Simulation summary

* InS, sheet, on the lattice of InSe: PBE0@PBE ionization potential 7.01 eV